Calculated properties

DFT (PBEsol) run on Pt3In4 [Cmmm, orthorhombic] finished: θD from elastic constants = 231.0 K
vdW-DF3-opt2 run on Bi4Se2S [R-3m, rhombohedral], at a pressure of 1.5 GPa finished: electronic DOS in a window of about ±0.2 eV centered on the Fermi energy = 0.113 states/eV per atom
hybrid DFT (HSE06) run on TiPtAg [I4mm, tetragonal], in the TiNiAg lattice finished: electronic DOS in a window of about ±0.2 eV centered on the Fermi energy = 0.285 states/eV per atom, mean carrier speed at the Fermi energy = 5.698 10⁵ m/s
DFT (PBEsol) run on AgYGaSn [Pmmm, orthorhombic], in the MgYGaSn lattice finished: electronic DOS in a window of about ±0.2 eV centered on the Fermi energy = 0.395 states/eV per atom, mean carrier speed at the Fermi energy = 7.334 10⁵ m/s, intraband plasma frequency ωp (isotropic average) = 5.587 eV, ρ0λ averaged over transport directions = 13.33 10⁻¹⁶ Ω m²
DFT (PBEsol) run on IrRhPt4Al6 [I4/mmm] finished: B0 = 189 GPa
CHGNet 0.3.0 (machine-learned potential) run on LaYRu2Co2B4 [C222, orthorhombic], under uniaxial strain of -0.75% in the [100] direction finished: elastic strain energy = 0.336 meV per atom, stress along the uniaxial loading direction (positive for tension) = -1.009 GPa
DFT (PBEsol) run on NbZrCN [R3m, rhombohedral] finished: electronic DOS in a window of about ±0.2 eV centered on the Fermi energy = 0.328 states/eV per atom, mean carrier speed at the Fermi energy = 6.773 10⁵ m/s, intraband plasma frequency ωp (isotropic average) = 6.332 eV, ωp (basal plane) = 6.819 eV, bare c-axis plasma frequency ωp,c = 5.223 eV, ρ0λ averaged over transport directions = 9.183 10⁻¹⁶ Ω m²
DFT (r2SCAN) run on Hf4CoAg [P4/mmm] finished: E_form = -0.17 eV/atom
DFT (PBEsol) run on BeAgVO4 [I-4] finished: volume = 12.7 Å³ per atom
DFT (r2SCAN) run on Be3MgSeTe3 [R3m, rhombohedral], under uniaxial strain of -0.8% in the [0001] direction (remark: without LO-TO splitting) finished: ω_max(Γ) = 538 cm-1
DFT (r2SCAN) run on Mg2Zn2S3Te [P3m1] finished: calculated density = 3.577 g/cm^3, average nearest-neighbor distance ⟨dNN⟩ = 2.433 angstrom, unit cell dimension a = 4.027 angstrom, c = 13.32 angstrom, average distance from the Mg site to its 4 nearest neighbors = 2.531 angstrom
DFT (r2SCAN) run on AuCdAs [P3m1, trigonal] (remark: without LO-TO splitting) finished: ω_max(Γ) = 139 cm-1